We ran GGA-PBEsol on rhombohedral Cd2MgO6W (R3) (in the unit cell of MgZn2WO6) (remark: without LO-TO splitting) and found that its highest Γ-point phonon frequency is 873 1/cm.